First-principles data

Q: What does r2SCAN give for CsHgAs₃O₆ in R3, no. 146 (+2% biaxial strain in the (0001) plane)?
A: The out-of-plane strain ε⊥ for the (0001) orientation is -0.724 %.